PBEsol gives Mo₂W in #69 a volume per atom of 15.4 Å3/atom.

r2SCAN gives W₃ZrGe₂ in #107 a heat of formation of -0.03 eV/atom.